Computed values

## tetragonal MoIr3Pt4 (space group I4/mmm)
WC results
density of states N(E) averaged over approximately E_F ± 0.2 eV: 1.174 states/eV per atom

## SnZr2Se3Te2S (space group Cm)
HSE06+D3(BJ) results
calculated band gap: 0.0 eV